Simulation summary

Calculations on FrK<sub>4</sub>Br<sub>5</sub> [Immm] with r²SCAN+D3(BJ) yield an electron effective mass of 0.38 m0.